When TmPtP (P-6m2) is calculated with HISS, the density of states within about 0.4 eV of the Fermi level is 0.973 states/eV per atom, the spin polarisation near the Fermi level is -69.48 % and the largest spin moment on one atom is 1.222 μB.
When GaAu₂Sr₅ (Fmmm) is calculated with r2SCAN+SOC, the density of states within about 0.4 eV of the Fermi level is 0.739 states/eV per atom.